Relaxed structures from a DFT study of a neutral S atom on Si's site in H-covered Si(001)-2×1, strained by −3.0% in its plane

They can include metastable forms, forms that only their symmetry keeps from distorting, and reference structures, such as a clean host or a free molecule. Many lattices were held, and may come from another functional. Learned potentials proposed many of the starting structures, and made any amorphous part.

A slab (48 H, 1 S and 223 Si atoms), relaxed in r2SCAN+rVV10 with the first 64 atoms held:
272
Lattice="14.9135 0 0 0 14.9135 0 0 0 32.5" pbc="T T F"
H 1.111 1.864 6
H 2.618 1.864 6
H 4.839 1.864 6
H 6.346 1.864 6
H 8.568 1.864 6
H 10.074 1.864 6
H 12.296 1.864 6
H 13.803 1.864 6
H 1.111 5.593 6
H 2.618 5.593 6
H 4.839 5.593 6
H 6.346 5.593 6
H 8.568 5.593 6
H 10.074 5.593 6
H 12.296 5.593 6
H 13.803 5.593 6
H 1.111 9.321 6
H 2.618 9.321 6
H 4.839 9.321 6
H 6.346 9.321 6
H 8.568 9.321 6
H 10.074 9.321 6
H 12.296 9.321 6
H 13.803 9.321 6
H 1.111 13.049 6
H 2.618 13.049 6
H 4.839 13.049 6
H 6.346 13.049 6
H 8.568 13.049 6
H 10.074 13.049 6
H 12.296 13.049 6
H 13.803 13.049 6
Si 0 1.864 6.993
Si 3.728 1.864 6.993
Si 7.457 1.864 6.993
Si 11.185 1.864 6.993
Si 0 5.593 6.993
Si 3.728 5.593 6.993
Si 7.457 5.593 6.993
Si 11.185 5.593 6.993
Si 0 9.321 6.993
Si 3.728 9.321 6.993
Si 7.457 9.321 6.993
Si 11.185 9.321 6.993
Si 0 13.049 6.993
Si 3.728 13.049 6.993
Si 7.457 13.049 6.993
Si 11.185 13.049 6.993
Si 0 0 8.38
Si 3.728 0 8.38
Si 7.457 0 8.38
Si 11.185 0 8.38
Si 0 3.728 8.38
Si 3.728 3.728 8.38
Si 7.457 3.728 8.38
Si 11.185 3.728 8.38
Si 0 7.457 8.38
Si 3.728 7.457 8.38
Si 7.457 7.457 8.38
Si 11.185 7.457 8.38
Si 0 11.185 8.38
Si 3.728 11.185 8.38
Si 7.457 11.185 8.38
Si 11.185 11.185 8.38
Si 1.865 0 9.762
Si 5.592 0 9.768
Si 9.322 0 9.762
Si 13.048 0 9.768
Si 1.864 3.728 9.763
Si 5.593 3.728 9.769
Si 9.321 3.728 9.762
Si 13.049 3.728 9.769
Si 1.865 7.457 9.763
Si 5.592 7.457 9.769
Si 9.322 7.457 9.762
Si 13.048 7.457 9.769
Si 1.864 11.186 9.763
Si 5.593 11.185 9.769
Si 9.321 11.185 9.762
Si 13.049 11.185 9.769
Si 1.863 1.863 11.148
Si 9.321 1.864 11.146
Si 1.863 5.592 11.147
Si 9.321 5.592 11.146
Si 1.863 9.322 11.147
Si 9.321 9.321 11.146
Si 9.321 13.05 11.146
Si 1.864 13.051 11.148
Si 5.592 1.864 11.158
Si 13.047 1.864 11.157
Si 5.591 5.592 11.158
Si 13.048 5.592 11.158
Si 5.591 9.321 11.158
Si 13.048 9.321 11.158
Si 5.593 13.049 11.157
Si 13.047 13.049 11.157
Si 0.003 1.862 12.538
Si 3.722 1.863 12.539
Si 7.463 1.862 12.539
Si 11.177 1.864 12.54
Si 0.004 5.592 12.539
Si 3.721 5.592 12.54
Si 7.462 5.592 12.538
Si 11.177 5.592 12.54
Si 0.004 9.321 12.539
Si 3.721 9.321 12.54
Si 7.463 9.321 12.538
Si 11.177 9.321 12.54
Si 11.177 13.05 12.54
Si 0.003 13.052 12.538
Si 3.723 13.051 12.539
Si 7.463 13.05 12.538
Si 0.001 0 13.93
Si 3.721 0 13.928
Si 7.468 -0.001 13.928
Si 11.173 0 13.928
Si 0.006 3.726 13.925
Si 3.713 3.727 13.925
Si 7.466 3.727 13.926
Si 11.17 3.728 13.927
Si 0.006 7.457 13.926
Si 3.716 7.457 13.926
Si 7.466 7.456 13.925
Si 11.173 7.457 13.926
Si 0.006 11.188 13.925
Si 3.714 11.187 13.925
Si 7.466 11.186 13.925
Si 11.17 11.186 13.927
Si 1.862 0 15.326
Si 5.596 0 15.299
Si 9.321 -0.001 15.337
Si 13.04 0 15.303
Si 1.859 3.725 15.333
Si 5.59 3.725 15.29
Si 9.318 3.727 15.337
Si 13.045 3.725 15.292
Si 1.86 7.457 15.332
Si 5.591 7.456 15.291
Si 9.319 7.456 15.334
Si 13.045 7.457 15.294
Si 1.86 11.188 15.333
Si 5.59 11.188 15.29
Si 9.318 11.185 15.337
Si 13.045 11.188 15.292
Si 1.86 1.858 16.725
Si 5.596 1.866 16.677
Si 9.321 1.863 16.734
Si 13.038 1.867 16.681
Si 1.856 5.591 16.725
Si 5.59 5.589 16.666
Si 9.322 5.593 16.731
Si 13.046 5.589 16.67
Si 1.857 9.323 16.725
Si 5.59 9.324 16.666
Si 9.322 9.32 16.731
Si 13.047 9.324 16.67
Si 5.596 13.047 16.677
Si 9.321 13.049 16.735
Si 13.038 13.046 16.681
Si 1.86 13.055 16.725
Si 3.754 1.855 18.083
Si 7.432 1.867 18.097
Si 11.204 1.87 18.107
Si 14.881 1.86 18.085
Si 3.753 5.589 18.077
Si 7.423 5.589 18.084
Si 11.216 5.589 18.09
Si 14.879 5.591 18.087
Si 3.753 9.324 18.077
Si 7.423 9.324 18.083
Si 11.216 9.324 18.09
Si 14.879 9.323 18.087
Si 7.431 13.046 18.097
Si 11.205 13.043 18.107
Si 3.755 13.058 18.083
Si 14.881 13.053 18.085
Si 3.774 0 19.484
Si 7.412 0 19.484
Si 11.225 0 19.49
Si 14.86 0 19.478
Si 3.758 3.722 19.46
Si 7.423 3.735 19.484
Si 11.217 3.738 19.498
Si 14.862 3.723 19.469
Si 3.76 7.457 19.457
Si 7.407 7.457 19.464
Si 11.251 7.456 19.469
Si 14.86 7.457 19.472
Si 3.758 11.191 19.46
Si 7.423 11.178 19.484
Si 11.217 11.175 19.498
Si 14.862 11.191 19.469
Si 9.328 7.457 20.742
Si 1.858 0 20.775
Si 9.315 0 20.793
Si 1.857 3.726 20.77
Si 9.311 3.763 20.823
Si 1.859 7.457 20.768
Si 1.856 11.187 20.77
Si 9.311 11.15 20.823
Si 5.581 3.704 20.921
Si 13.052 3.728 20.948
Si 5.579 7.457 20.923
Si 5.581 11.209 20.921
Si 13.052 11.185 20.948
Si 5.596 0 20.96
Si 13.046 0 20.961
Si 13.057 7.457 20.961
Si 1.857 1.864 22.13
Si 9.321 1.874 22.146
Si 1.856 5.592 22.124
Si 1.855 9.321 22.125
Si 1.857 13.049 22.13
Si 9.321 13.039 22.146
Si 9.383 5.66 22.173
Si 9.382 9.253 22.173
Si 5.557 5.574 22.316
Si 5.556 9.339 22.316
Si 5.594 1.868 22.377
Si 13.041 1.868 22.373
Si 13.036 5.581 22.368
Si 13.035 9.332 22.368
Si 5.594 13.045 22.376
Si 13.041 13.045 22.373
Si 0.088 1.865 23.645
Si 3.629 1.864 23.639
Si 0.086 5.592 23.634
Si 3.628 5.586 23.634
Si 7.524 5.598 23.566
Si 0.085 9.32 23.634
Si 3.628 9.327 23.634
Si 7.523 9.316 23.566
Si 0.089 13.048 23.645
Si 3.629 13.05 23.639
Si 7.552 1.9 23.659
Si 11.088 1.882 23.661
Si 11.128 5.7 23.711
Si 11.128 9.213 23.711
Si 7.552 13.013 23.658
Si 11.088 13.031 23.66
H 5.889 7.457 24.733
Si 0.665 0 24.908
Si 3.057 0 24.905
Si 8.124 0 24.915
Si 10.518 -0.001 24.908
Si 0.664 3.734 24.904
Si 3.057 3.726 24.904
Si 8.147 3.795 24.929
Si 10.539 3.781 24.894
Si 0.653 7.456 24.899
Si 3.048 7.456 24.89
S 7.265 7.457 24.871
Si 8.147 11.118 24.929
Si 10.539 11.132 24.894
Si 0.665 11.179 24.904
Si 3.057 11.187 24.904
Si 10.581 7.457 25.125
H 11.727 7.458 26.11
H 0.09 -0.001 26.284
H 3.643 0 26.277
H 7.546 -0.001 26.29
H 11.085 -0.001 26.288
H 0.09 3.736 26.28
H 3.647 3.734 26.274
H 11.083 3.747 26.283
H 7.526 3.807 26.284
H 0.102 7.456 26.283
H 3.647 7.456 26.259
H 7.526 11.107 26.284
H 0.091 11.178 26.281
H 3.647 11.179 26.274
H 11.082 11.167 26.284

A slab (48 H, 1 S and 223 Si atoms), relaxed in r2SCAN+rVV10 with the first 64 atoms held:
272
Lattice="14.9135 0 0 0 14.9135 0 0 0 32.5" pbc="T T F"
H 1.111 1.864 6
H 2.618 1.864 6
H 4.839 1.864 6
H 6.346 1.864 6
H 8.568 1.864 6
H 10.074 1.864 6
H 12.296 1.864 6
H 13.803 1.864 6
H 1.111 5.593 6
H 2.618 5.593 6
H 4.839 5.593 6
H 6.346 5.593 6
H 8.568 5.593 6
H 10.074 5.593 6
H 12.296 5.593 6
H 13.803 5.593 6
H 1.111 9.321 6
H 2.618 9.321 6
H 4.839 9.321 6
H 6.346 9.321 6
H 8.568 9.321 6
H 10.074 9.321 6
H 12.296 9.321 6
H 13.803 9.321 6
H 1.111 13.049 6
H 2.618 13.049 6
H 4.839 13.049 6
H 6.346 13.049 6
H 8.568 13.049 6
H 10.074 13.049 6
H 12.296 13.049 6
H 13.803 13.049 6
Si 0 1.864 6.993
Si 3.728 1.864 6.993
Si 7.457 1.864 6.993
Si 11.185 1.864 6.993
Si 0 5.593 6.993
Si 3.728 5.593 6.993
Si 7.457 5.593 6.993
Si 11.185 5.593 6.993
Si 0 9.321 6.993
Si 3.728 9.321 6.993
Si 7.457 9.321 6.993
Si 11.185 9.321 6.993
Si 0 13.049 6.993
Si 3.728 13.049 6.993
Si 7.457 13.049 6.993
Si 11.185 13.049 6.993
Si 0 0 8.38
Si 3.728 0 8.38
Si 7.457 0 8.38
Si 11.185 0 8.38
Si 0 3.728 8.38
Si 3.728 3.728 8.38
Si 7.457 3.728 8.38
Si 11.185 3.728 8.38
Si 0 7.457 8.38
Si 3.728 7.457 8.38
Si 7.457 7.457 8.38
Si 11.185 7.457 8.38
Si 0 11.185 8.38
Si 3.728 11.185 8.38
Si 7.457 11.185 8.38
Si 11.185 11.185 8.38
Si 1.864 -0.001 9.764
Si 5.592 0 9.768
Si 9.322 0 9.762
Si 13.047 0.003 9.766
Si 1.864 3.728 9.764
Si 5.593 3.728 9.769
Si 9.322 3.728 9.763
Si 13.049 3.728 9.768
Si 1.865 7.456 9.764
Si 5.592 7.457 9.768
Si 9.322 7.456 9.763
Si 13.048 7.456 9.768
Si 1.864 11.185 9.764
Si 5.593 11.184 9.768
Si 9.322 11.185 9.762
Si 13.048 11.183 9.767
Si 1.865 1.863 11.148
Si 9.322 1.864 11.146
Si 1.864 5.592 11.149
Si 9.321 5.592 11.147
Si 1.864 9.321 11.148
Si 9.322 9.32 11.146
Si 9.321 13.049 11.146
Si 13.04 13.05 11.148
Si 5.593 1.863 11.158
Si 13.048 1.864 11.158
Si 5.592 5.593 11.158
Si 13.047 5.592 11.157
Si 5.593 9.32 11.158
Si 13.048 9.32 11.158
Si 1.86 13.049 11.15
Si 5.592 13.049 11.155
Si 0.004 1.862 12.539
Si 3.724 1.862 12.54
Si 7.465 1.862 12.539
Si 11.178 1.863 12.541
Si 0.002 5.592 12.539
Si 3.723 5.593 12.54
Si 7.464 5.592 12.539
Si 11.178 5.591 12.541
Si 0.004 9.32 12.54
Si 3.724 9.32 12.539
Si 7.465 9.32 12.539
Si 11.178 9.319 12.541
Si 3.723 13.049 12.537
Si 7.464 13.049 12.536
Si 11.178 13.048 12.54
Si 14.903 13.049 12.529
Si 0.005 3.727 13.927
Si 3.718 3.727 13.926
Si 7.468 3.727 13.925
Si 11.172 3.727 13.928
Si 0.006 7.455 13.928
Si 3.719 7.457 13.928
Si 7.467 7.456 13.926
Si 11.174 7.455 13.929
Si 3.719 11.186 13.924
Si 7.468 11.186 13.925
Si 11.171 11.184 13.928
Si 14.908 11.19 13.92
Si 3.721 14.911 13.926
Si 7.468 14.91 13.926
Si 11.173 14.912 13.928
Si 14.91 14.908 13.922
Si 13.041 0.002 15.303
Si 1.862 3.727 15.33
Si 5.594 3.727 15.292
Si 9.319 3.726 15.336
Si 13.044 3.726 15.298
Si 1.862 7.457 15.331
Si 5.595 7.456 15.295
Si 9.32 7.455 15.336
Si 13.045 7.454 15.3
Si 1.853 11.198 15.312
Si 5.595 11.186 15.293
Si 9.32 11.185 15.337
Si 13.04 11.178 15.302
Si 1.855 14.9 15.315
Si 5.597 14.911 15.295
Si 9.321 14.909 15.337
Si 1.85 1.846 16.701
Si 5.595 1.862 16.67
Si 9.319 1.861 16.732
Si 13.034 1.868 16.688
Si 1.871 5.591 16.725
Si 5.595 5.59 16.671
Si 9.32 5.59 16.733
Si 13.046 5.589 16.679
Si 1.847 9.339 16.699
Si 5.593 9.323 16.67
Si 9.318 9.32 16.731
Si 13.033 9.312 16.689
Si 1.877 13.048 16.724
Si 5.601 13.048 16.677
Si 9.323 13.047 16.737
Si 13.048 13.046 16.677
Si 3.735 9.348 18.048
Si 3.739 1.842 18.051
Si 7.431 1.863 18.093
Si 11.197 1.872 18.115
Si 14.885 1.856 18.08
Si 3.762 5.592 18.087
Si 7.43 5.588 18.092
Si 11.209 5.589 18.1
Si 14.889 5.588 18.084
Si 7.43 9.318 18.091
Si 11.195 9.306 18.114
Si 14.884 9.322 18.081
Si 3.77 13.049 18.094
Si 7.434 13.046 18.101
Si 11.216 13.047 18.1
Si 14.895 13.044 18.076
Si 3.757 3.695 19.433
Si 3.752 7.494 19.425
Si 3.79 0.005 19.476
Si 7.42 0.002 19.487
Si 7.406 3.726 19.481
Si 11.209 3.744 19.513
Si 14.879 3.72 19.465
Si 11.206 7.432 19.513
Si 7.405 7.452 19.477
Si 14.875 7.456 19.466
Si 3.789 11.182 19.475
Si 7.421 11.176 19.486
Si 11.233 11.18 19.49
Si 14.886 11.186 19.467
Si 11.232 14.912 19.492
Si 14.883 14.904 19.465
Si 9.324 -0.001 20.799
Si 1.874 3.723 20.766
Si 9.286 3.735 20.83
Si 9.282 7.434 20.832
Si 1.874 7.455 20.764
Si 1.879 11.182 20.771
Si 9.326 11.174 20.798
Si 1.878 14.91 20.768
Si 5.556 3.711 20.895
Si 13.064 3.715 20.937
Si 5.552 7.476 20.884
Si 13.06 7.462 20.939
Si 13.071 11.19 20.939
Si 13.07 14.897 20.941
Si 5.608 0.011 20.965
Si 5.608 11.171 20.962
Si 1.891 1.86 22.124
Si 1.893 5.589 22.119
Si 1.891 9.316 22.123
Si 1.877 13.047 22.127
Si 9.349 1.864 22.168
Si 5.533 5.6 22.173
Si 9.398 5.583 22.231
Si 9.347 9.309 22.166
Si 9.324 13.042 22.152
Si 13.099 1.848 22.349
Si 13.104 5.587 22.333
Si 5.621 1.894 22.37
Si 5.618 9.287 22.365
Si 13.096 9.328 22.351
Si 5.605 13.046 22.368
Si 13.067 13.043 22.372
Si 11.161 1.833 23.637
Si 0.129 1.861 23.642
Si 3.661 1.862 23.638
Si 0.126 5.589 23.628
Si 3.688 5.588 23.59
Si 0.129 9.316 23.641
Si 3.662 9.312 23.638
Si 11.156 9.336 23.638
Si 0.113 13.045 23.646
Si 3.648 13.045 23.638
Si 11.107 13.04 23.648
Si 7.581 1.935 23.68
Si 11.216 5.581 23.7
Si 7.574 9.235 23.675
Si 7.553 13.042 23.665
S 7.765 5.579 23.83
Si 8.147 0.026 24.923
Si 0.704 3.733 24.896
Si 3.098 3.742 24.878
Si 0.704 7.445 24.896
Si 3.097 7.432 24.88
Si 10.72 7.476 24.946
Si 8.14 11.141 24.921
Si 0.694 11.18 24.907
Si 3.085 11.177 24.901
Si 10.535 11.176 24.916
Si 0.691 14.91 24.908
Si 3.083 14.911 24.903
Si 10.541 14.906 24.915
Si 8.384 3.719 24.993
Si 10.731 3.688 24.953
Si 8.371 7.446 24.982
H 0.112 0.001 26.283
H 7.588 0.019 26.307
H 0.13 3.738 26.273
H 3.682 3.746 26.252
H 11.327 3.677 26.319
H 7.708 3.98 26.292
H 7.699 7.19 26.285
H 0.128 7.443 26.273
H 3.68 7.427 26.254
H 11.304 7.489 26.317
H 0.115 11.176 26.282
H 3.667 11.182 26.275
H 7.58 11.151 26.304
H 11.115 11.173 26.291
H 3.665 14.908 26.277
H 11.122 14.911 26.289

A slab (48 H, 1 S and 223 Si atoms), relaxed in r2SCAN+rVV10 with the first 64 atoms held:
272
Lattice="14.9135 0 0 0 14.9135 0 0 0 32.5" pbc="T T F"
H 1.111 1.864 6
H 2.618 1.864 6
H 4.839 1.864 6
H 6.346 1.864 6
H 8.568 1.864 6
H 10.074 1.864 6
H 12.296 1.864 6
H 13.803 1.864 6
H 1.111 5.593 6
H 2.618 5.593 6
H 4.839 5.593 6
H 6.346 5.593 6
H 8.568 5.593 6
H 10.074 5.593 6
H 12.296 5.593 6
H 13.803 5.593 6
H 1.111 9.321 6
H 2.618 9.321 6
H 4.839 9.321 6
H 6.346 9.321 6
H 8.568 9.321 6
H 10.074 9.321 6
H 12.296 9.321 6
H 13.803 9.321 6
H 1.111 13.049 6
H 2.618 13.049 6
H 4.839 13.049 6
H 6.346 13.049 6
H 8.568 13.049 6
H 10.074 13.049 6
H 12.296 13.049 6
H 13.803 13.049 6
Si 0 1.864 6.993
Si 3.728 1.864 6.993
Si 7.457 1.864 6.993
Si 11.185 1.864 6.993
Si 0 5.593 6.993
Si 3.728 5.593 6.993
Si 7.457 5.593 6.993
Si 11.185 5.593 6.993
Si 0 9.321 6.993
Si 3.728 9.321 6.993
Si 7.457 9.321 6.993
Si 11.185 9.321 6.993
Si 0 13.049 6.993
Si 3.728 13.049 6.993
Si 7.457 13.049 6.993
Si 11.185 13.049 6.993
Si 0 0 8.38
Si 3.728 0 8.38
Si 7.457 0 8.38
Si 11.185 0 8.38
Si 0 3.728 8.38
Si 3.728 3.728 8.38
Si 7.457 3.728 8.38
Si 11.185 3.728 8.38
Si 0 7.457 8.38
Si 3.728 7.457 8.38
Si 7.457 7.457 8.38
Si 11.185 7.457 8.38
Si 0 11.185 8.38
Si 3.728 11.185 8.38
Si 7.457 11.185 8.38
Si 11.185 11.185 8.38
Si 1.864 0 9.763
Si 5.592 0 9.769
Si 9.322 -0.001 9.763
Si 13.049 0 9.769
Si 1.864 3.728 9.763
Si 5.592 3.729 9.769
Si 9.321 3.728 9.763
Si 13.05 3.728 9.77
Si 1.865 7.458 9.762
Si 5.592 7.458 9.769
Si 9.322 7.457 9.762
Si 13.048 7.457 9.768
Si 1.864 11.185 9.762
Si 5.592 11.185 9.769
Si 9.322 11.185 9.762
Si 13.049 11.184 9.768
Si 1.864 1.864 11.147
Si 9.322 1.863 11.147
Si 1.863 5.594 11.146
Si 9.321 5.593 11.146
Si 1.863 9.322 11.146
Si 9.321 9.321 11.146
Si 1.863 13.049 11.146
Si 9.322 13.049 11.147
Si 5.592 1.864 11.158
Si 13.05 1.863 11.16
Si 5.591 5.594 11.158
Si 13.049 5.594 11.158
Si 5.591 9.322 11.159
Si 13.048 9.321 11.158
Si 5.591 13.049 11.158
Si 13.049 13.048 11.157
Si 0.007 1.861 12.543
Si 3.721 1.863 12.54
Si 7.464 1.86 12.539
Si 11.179 1.864 12.541
Si 0.006 5.596 12.539
Si 3.72 5.595 12.539
Si 7.463 5.594 12.538
Si 11.178 5.595 12.539
Si 0.005 9.321 12.539
Si 3.72 9.323 12.54
Si 7.463 9.321 12.538
Si 11.178 9.323 12.54
Si 0.005 13.046 12.539
Si 3.719 13.049 12.538
Si 7.464 13.046 12.537
Si 11.18 13.049 12.54
Si 11.177 -0.001 13.928
Si 0.007 3.731 13.926
Si 3.711 3.73 13.924
Si 7.467 3.728 13.922
Si 11.173 3.731 13.925
Si 0.009 7.46 13.929
Si 3.714 7.46 13.927
Si 7.467 7.458 13.926
Si 11.175 7.46 13.927
Si 0.008 11.183 13.93
Si 3.712 11.187 13.928
Si 7.467 11.184 13.928
Si 11.173 11.186 13.929
Si 0.01 14.907 13.929
Si 3.716 14.912 13.926
Si 7.469 14.909 13.926
Si 13.049 -0.001 15.297
Si 1.859 3.731 15.335
Si 5.589 3.727 15.285
Si 9.319 3.729 15.332
Si 13.046 3.733 15.293
Si 1.862 7.463 15.339
Si 5.59 7.461 15.29
Si 9.321 7.462 15.335
Si 13.048 7.464 15.296
Si 1.861 11.184 15.341
Si 5.589 11.185 15.289
Si 9.321 11.186 15.338
Si 13.047 11.185 15.298
Si 1.864 14.904 15.336
Si 5.592 14.903 15.29
Si 9.323 14.904 15.334
Si 1.848 1.861 16.721
Si 5.586 1.859 16.657
Si 9.324 1.86 16.72
Si 13.05 1.869 16.671
Si 1.859 5.597 16.731
Si 5.588 5.593 16.661
Si 9.322 5.596 16.726
Si 13.047 5.599 16.672
Si 1.867 9.322 16.743
Si 5.591 9.324 16.671
Si 9.325 9.324 16.736
Si 13.047 9.323 16.684
Si 1.869 13.044 16.741
Si 5.596 13.042 16.677
Si 9.325 13.045 16.74
Si 13.047 13.048 16.678
Si 3.746 1.841 18.064
Si 7.424 1.848 18.064
Si 11.215 1.864 18.085
Si 14.877 1.873 18.096
Si 3.759 5.595 18.082
Si 7.422 5.601 18.074
Si 11.213 5.606 18.09
Si 14.879 5.603 18.093
Si 3.767 9.32 18.099
Si 7.425 9.339 18.084
Si 11.214 9.329 18.105
Si 14.884 9.329 18.099
Si 3.767 13.021 18.101
Si 7.429 13.035 18.096
Si 11.217 13.043 18.103
Si 14.883 13.058 18.092
Si 3.739 3.71 19.435
Si 7.407 3.719 19.432
Si 11.233 0.006 19.478
Si 14.855 0.009 19.484
Si 11.237 3.736 19.464
Si 14.857 3.742 19.482
Si 3.783 7.451 19.485
Si 7.409 7.469 19.457
Si 11.23 7.461 19.494
Si 14.87 7.463 19.487
Si 3.809 11.165 19.514
Si 7.428 11.181 19.504
Si 11.229 11.187 19.506
Si 14.878 11.199 19.48
Si 3.759 14.899 19.463
Si 7.407 14.909 19.467
Si 9.309 3.717 20.738
Si 1.859 3.726 20.774
Si 1.874 7.459 20.781
Si 9.299 7.526 20.777
Si 1.877 11.181 20.779
Si 9.325 11.168 20.824
Si 1.856 14.905 20.774
Si 9.317 14.91 20.765
Si 5.571 3.655 20.872
Si 5.578 14.873 20.925
Si 13.04 0.02 20.969
Si 13.038 3.75 20.959
Si 5.615 7.488 20.957
Si 13.053 7.484 20.964
Si 5.632 11.133 21.005
Si 13.066 11.205 20.955
Si 9.341 5.611 22.049
Si 1.841 1.858 22.125
Si 9.306 1.869 22.111
Si 1.9 5.589 22.132
Si 1.895 9.321 22.14
Si 1.865 13.045 22.137
Si 9.319 13.065 22.141
Si 5.566 5.529 22.232
Si 9.316 9.328 22.225
Si 5.549 1.826 22.325
Si 13.026 1.895 22.387
Si 13.02 5.617 22.377
Si 13.062 9.353 22.378
Si 5.604 13.036 22.374
Si 13.042 13.067 22.381
Si 5.704 9.282 22.478
S 7.527 5.6 23.379
Si 3.615 1.85 23.627
Si 7.501 1.892 23.581
Si 0.103 5.598 23.637
Si 0.117 9.32 23.64
Si 3.676 9.316 23.643
Si 0.094 13.046 23.648
Si 3.641 13.043 23.641
Si 0.081 1.867 23.653
Si 11.049 1.917 23.652
Si 3.692 5.583 23.662
Si 11.029 5.712 23.658
Si 11.133 9.337 23.678
Si 7.553 13.081 23.654
Si 11.085 13.076 23.658
Si 7.636 9.191 23.841
Si 8.023 3.855 24.699
Si 10.405 3.822 24.846
Si 10.502 0.042 24.908
Si 8.111 0.062 24.903
Si 0.681 3.735 24.902
Si 3.075 3.714 24.9
Si 0.698 7.454 24.903
Si 3.094 7.459 24.91
Si 0.685 11.181 24.909
Si 3.078 11.177 24.908
Si 8.121 11.2 24.912
Si 10.512 11.211 24.921
Si 0.665 14.911 24.911
Si 3.058 14.905 24.904
Si 10.513 7.543 25.008
Si 8.223 7.726 25.668
H 7.286 4.192 25.944
H 11.419 7.421 26.195
H 0.09 0.001 26.287
H 3.646 0.015 26.274
H 7.519 0.081 26.272
H 11.072 0.063 26.285
H 0.115 3.744 26.282
H 3.657 3.699 26.273
H 10.815 3.833 26.279
H 0.127 7.443 26.28
H 3.669 7.441 26.285
H 0.106 11.176 26.283
H 3.658 11.192 26.281
H 11.105 11.239 26.289
H 7.558 11.298 26.288
H 8.614 8.918 26.542
